Simulation summary

low-density a-InGaZnO4 (ρ = 5.53 g/cm³), O atom (neighbours Zn at 1.90 Å (which has 4 O), In at 2.09 Å (5 O), In at 2.10 Å (6 O); 2.92 Å from the defect) at an O vacancy (charge +1; the missing O was bonded to 2 In and 1 Zn; nearest metals In at 2.1 Å, In at 2.1 Å, Zn at 2.7 Å, Zn at 3.6 Å and Zn at 3.7 Å) | LAK on r2SCAN geometries (remark: a learned potential made the glass; it may ionize in a larger cell; this form is never the stable one in HSE06) | s contribution to the local spin moment in the PAW sphere 0.007 electrons | atomic p spin population (PAW sphere) 0.037 electrons